DFT (r2SCAN) predicts that an O atom (bonded to 2 In and 1 Zn; 3.70 Å from the defect) at interstitial H (charge +1; as a hydroxyl; nearest metals Ga at 2.5 Å, Zn at 2.5 Å, Ga at 2.7 Å, Ga at 3.4 Å and In at 3.4 Å) in amorphous InGaZnO₄ quenched at 270 K/ps (remark: not checked against measurements; a learned potential made the glass; without the cell's charged background, about 0.2 eV higher per unit of positive charge; with the core hole its sign may differ) has an O 1s XPS binding energy shift (initial-state approximation) referenced to the mean of all O sites in the defect-free film of -0.37 eV and an initial-state ΔBE(O 1s) vs. the same atom without the defect of 0.03 eV.
r2SCAN + Boltzmann transport with a constant mean free path gives C15 YIr2 in Fd-3m (r2SCAN structure) (remark: not checked against measurements) a transverse orbital magnetoresistance Δρ/ρ at Bλ = 100 T nm (averaged over three axes) of 4.7 %, a transverse orbital magnetoresistance Δρ/ρ at Bλ = 1000 T nm (averaged over three axes) of 92 %, an orbital Δρ/ρ (B ∥ I, three-axis average, Bℓ = 100 T nm) of 1.3 % and an orbital Δρ/ρ (B ∥ I, three-axis average, Bℓ = 1000 T nm) of 18 %.